Simulation summary

Calculations on an In atom (neighbours O at 2.03, 2.07, 2.11, 2.23 and 2.40 Å; nearest metal Ga at 3.02 Å) in amorphous InGaZnO4 of low density (4.75 g/cm³) (defect-free, quenched sample 1) with r²SCAN ΔSCF (remark: not checked against measurements; a learned potential made the glass) yield a core-level In 3d binding-energy shift (relative to its element's mean in the defect-free film) of -0.02 eV.